Calculated properties

Calculations on MgVO₂ (space group I4₁/amd) with r2SCAN meta-GGA yield a theoretical direct band gap of 2.35 eV.
With r2SCAN meta-GGA, we obtain for BaCo₄Pt₂ (space group C2/m) a density of 10.31 g/cm³, a decomposition energy (negative if stable) of 96 meV/atom, a cohesive energy Ec of 4.89 eV per atom and a DOS at EF of 0.51 per eV per atom.
With r²SCAN+rVV10, we obtain for WNF (space group P2₁/c) an E_f of -1.48 eV per atom.
With r²SCAN+rVV10, we obtain for InBS₃ (space group P2₁/c) a density of 3.57 g/cm³, a decomposition energy (negative if stable) of 257 meV/atom and a cohesive energy Ec of 4.00 eV per atom.
Calculations on Hf₃Ni₄Bi₄ (space group I4̄2m) with HSE06 hybrid DFT yield a theoretical bandgap energy of 0.56 eV.
Calculations on Bi2IrO5(O2) (space group P1) with r²SCAN+rVV10 yield a magnetic moment of 0.00 μB per atom.
Calculations on LaBiSbO₆ (space group P2₁/c) with r²SCAN+rVV10 yield an atomic volume of 13.9 A^3/atom.
With r2SCAN meta-GGA, we obtain for NbMn₃Os₂ (space group C2/m) a magnetic moment of 0.00 μB per atom.